Ca2Bi2Se5 (space group P-3m1); phonons at Γ and the response to a field (r2SCAN+rVV10); zero-frequency dielectric constant ε(0) given to AMSET: 28.3; effective polar phonon energy: 21 meV
cubic aluminum arsenide; phonons at Γ and the response to a field (r2SCAN); zero-frequency dielectric constant ε(0) given to AMSET: 10.2; effective polar phonon energy: 49 meV
AgZnGaSe₃ (space group C222₁, no. 20), temperature: 600, bands: hse06, carriers: electrons, doping: 19; phonons at Γ and the response to a field (r2SCAN); zero-frequency dielectric constant ε(0) given to AMSET: 10.3; effective polar phonon energy: 28 meV
Mg₃ZnTe₄ (space group I4̄2m, no. 121), temperature: 600, bands: hse06, carriers: electrons, doping: 19; phonons at Γ and the response to a field (r2SCAN+rVV10); zero-frequency dielectric constant ε(0) given to AMSET: 7.9; effective polar phonon energy: 32 meV
CdAlSbSe (space group I2₁2₁2₁, no. 24), temperature: 600, bands: hse06, carriers: holes, doping: 19; phonons at Γ and the response to a field (r2SCAN+rVV10); zero-frequency dielectric constant ε(0) given to AMSET: 12.1; effective polar phonon energy: 20 meV
CsCuO₂ (space group Cmcm, no. 63); phonons at Γ and the response to a field (r2SCAN+U); zero-frequency dielectric constant ε(0) given to AMSET: 6.9; effective polar phonon energy: 20 meV
Ca₃CdO₄ (space group Cmmm, no. 65); phonons at Γ and the response to a field (r2SCAN+rVV10); zero-frequency dielectric constant ε(0) given to AMSET: 14.2; effective polar phonon energy: 66 meV
α-zinc pyrovanadate; phonons at Γ and the response to a field (r2SCAN); zero-frequency dielectric constant ε(0) given to AMSET: 9.4; effective polar phonon energy: 63 meV
CsNO3 (space group Pmmn); phonons at Γ and the response to a field (r2SCAN+rVV10); zero-frequency dielectric constant ε(0) given to AMSET: 5.2; effective polar phonon energy: 22 meV
Be5Te3Se2 (space group I-4m2); phonons at Γ and the response to a field (r2SCAN+rVV10); zero-frequency dielectric constant ε(0) given to AMSET: 8.1; effective polar phonon energy: 63 meV
BaAgSeF (space group P4/nmm), temperature: 300, bands: hse06, carriers: electrons, doping: 19; phonons at Γ and the response to a field (r2SCAN); zero-frequency dielectric constant ε(0) given to AMSET: 14.1; effective polar phonon energy: 24 meV
Cd₂SbBr (space group I4̄2d, no. 122); phonons at Γ and the response to a field (r2SCAN); zero-frequency dielectric constant ε(0) given to AMSET: 13.0; effective polar phonon energy: 13 meV
Cu₂SiSe₃ (space group Cc, no. 9); phonons at Γ and the response to a field (r2SCAN); zero-frequency dielectric constant ε(0) given to AMSET: 12.2; effective polar phonon energy: 32 meV
AgIn₂PSe₂ (space group I4̄m2, no. 119); phonons at Γ and the response to a field (r2SCAN+rVV10); zero-frequency dielectric constant ε(0) given to AMSET: 12.0; effective polar phonon energy: 27 meV
spinel cadmium indate (space group Fd3̄m, no. 227); phonons at Γ and the response to a field (r2SCAN); zero-frequency dielectric constant ε(0) given to AMSET: 10.3; effective polar phonon energy: 61 meV
Mg₂CdSeS₂ (space group Cmc2₁, no. 36); phonons at Γ and the response to a field (r2SCAN+rVV10); zero-frequency dielectric constant ε(0) given to AMSET: 7.3; effective polar phonon energy: 39 meV
tetrasulfur dinitride (space group P4₂nm, no. 102); phonons at Γ and the response to a field (r2SCAN); zero-frequency dielectric constant ε(0) given to AMSET: 4.1; effective polar phonon energy: 23 meV
Cu₂MgGeTe₄ (space group I4̄2m, no. 121); phonons at Γ and the response to a field (r2SCAN); zero-frequency dielectric constant ε(0) given to AMSET: 14.2; effective polar phonon energy: 28 meV
tellurium-I; phonons at Γ and the response to a field (r2SCAN+rVV10); zero-frequency dielectric constant ε(0) given to AMSET: 43.4; effective polar phonon energy: 13 meV
Bi₄In₂S₉ (space group P3̄c1, no. 165); phonons at Γ and the response to a field (r2SCAN+rVV10); zero-frequency dielectric constant ε(0) given to AMSET: 37.1; effective polar phonon energy: 32 meV
La2CdO4 (space group Fd-3m); phonons at Γ and the response to a field (r2SCAN); zero-frequency dielectric constant ε(0) given to AMSET: 20.4; effective polar phonon energy: 58 meV
anorpiment (As2S3) (space group P-1); phonons at Γ and the response to a field (r2SCAN+rVV10); zero-frequency dielectric constant ε(0) given to AMSET: 8.1; effective polar phonon energy: 32 meV
MgBeGe₂As₄ (space group I4̄, no. 82), temperature: 900, bands: hse06, carriers: electrons, doping: 19; phonons at Γ and the response to a field (r2SCAN); zero-frequency dielectric constant ε(0) given to AMSET: 12.7; effective polar phonon energy: 36 meV
HgZn4Se5 (space group R3m); phonons at Γ and the response to a field (r2SCAN+rVV10); zero-frequency dielectric constant ε(0) given to AMSET: 11.7; effective polar phonon energy: 18 meV
Cu₂HgSiS₄ (space group I4̄2m, no. 121), temperature: 600, bands: hse06, carriers: holes, doping: 19; phonons at Γ and the response to a field (r2SCAN); zero-frequency dielectric constant ε(0) given to AMSET: 13.0; effective polar phonon energy: 19 meV
sodium germanate (space group Cmc2₁, no. 36); phonons at Γ and the response to a field (r2SCAN); zero-frequency dielectric constant ε(0) given to AMSET: 5.7; effective polar phonon energy: 59 meV
Sr₄SnN₄ (space group P1̄, no. 2); phonons at Γ and the response to a field (r2SCAN+U); zero-frequency dielectric constant ε(0) given to AMSET: 17.1; effective polar phonon energy: 46 meV
Mg₂Zn₃SeS₄ (space group I4̄m2, no. 119); phonons at Γ and the response to a field (r2SCAN); zero-frequency dielectric constant ε(0) given to AMSET: 7.8; effective polar phonon energy: 42 meV
AgZn₂GaSe₂S₂ (space group Cm, no. 8); phonons at Γ and the response to a field (r2SCAN+rVV10); zero-frequency dielectric constant ε(0) given to AMSET: 9.8; effective polar phonon energy: 29 meV
Cd₄ZnSe₅ (space group I4̄, no. 82), temperature: 900, bands: hse06, carriers: electrons, doping: 19; phonons at Γ and the response to a field (r2SCAN); zero-frequency dielectric constant ε(0) given to AMSET: 10.1; effective polar phonon energy: 26 meV
pyrite-type MgSe2 (space group Pa-3), temperature: 900, bands: hse06, carriers: holes, doping: 19; phonons at Γ and the response to a field (r2SCAN); zero-frequency dielectric constant ε(0) given to AMSET: 10.1; effective polar phonon energy: 36 meV
CaBi₂O₄ (space group C2/m, no. 12); phonons at Γ and the response to a field (r2SCAN+rVV10); zero-frequency dielectric constant ε(0) given to AMSET: 26.2; effective polar phonon energy: 49 meV